Compound, Symmetry, Functional, Remark, Enthalpy of mixing ΔH_mix from the P6̄2m end members TiFeP and TiFeAs [meV atom⁻¹]
As2 Fe3 P1 Ti3, "P6̄, No. 174", optB88-vdW, doubtful: it includes the strain energy of another functional's geometry, 5.069